Computed values

According to phonons at Γ and the response to a field (r2SCAN+rVV10), chalcostibite CuSbS2 (Pnma) has a static permittivity, as AMSET was given it of 23.0 and a polar phonon's effective energy of 24 meV.
At the phonons at Γ and the response to a field (r2SCAN) level, ScVNi2Sn2 (R3m, #160) shows a static permittivity, as AMSET was given it of 31.2 and a polar phonon's effective energy of 32 meV.
At the phonons at Γ and the response to a field (r2SCAN+rVV10) level, Ga4GeSb2Se (I-42m, #121) (temperature: 300, carriers: holes, doping: 19) shows a static permittivity, as AMSET was given it of 17.2 and a polar phonon's effective energy of 25 meV.
At the phonons at Γ and the response to a field (r2SCAN+rVV10) level, Cu2ZnSiTe2S2 (C2, #5) shows a static permittivity, as AMSET was given it of 11.0 and a polar phonon's effective energy of 30 meV.
At the phonons at Γ and the response to a field (r2SCAN+rVV10) level, Mg2CdZn2Te5 (C2) (temperature: 900, bands: hse06, carriers: holes, doping: 19) shows a static permittivity, as AMSET was given it of 9.0 and a polar phonon's effective energy of 26 meV.
According to phonons at Γ and the response to a field (r2SCAN), Ag2InGaS4 (I-4, #82) has a static permittivity, as AMSET was given it of 9.4 and a polar phonon's effective energy of 35 meV.
At the phonons at Γ and the response to a field (r2SCAN+rVV10) level, TlInS2-III (P63/mmc) shows a static permittivity, as AMSET was given it of 32.6 and a polar phonon's effective energy of 28 meV.
According to phonons at Γ and the response to a field (r2SCAN), ruthenium diselenide (Pa-3, #205) has a static permittivity, as AMSET was given it of 20.8 and a polar phonon's effective energy of 35 meV.